Calculated properties

1. Nb6InSn [Pm-3, #200]: r2SCAN density of states within about 0.2 eV of the Fermi energy 1.440 states/eV per atom